Calculated properties

Crystal  Space group  Theory  Shear modulus G [GPa]  Young's modulus (Y) [GPa]
B2 CuY  -  r2SCAN+rVV10  38  99
MnNi5O12Ti2  #146  r2SCAN+U  99  255
AlBGeO5  #58  r2SCAN meta-GGA  124  308
O11V2W2  #12  r2SCAN+U  59  151
Al11Cu4Mn13Te32  #156  r2SCAN+rVV10  15  40
pyrochlore Hf2O7Tb2  -  r2SCAN meta-GGA  105  264
ordered ZnZr0.875Ti0.125N2  #6  r2SCAN meta-GGA  46  126
ZnGa2SnP4  P-42m  r2SCAN meta-GGA  50  125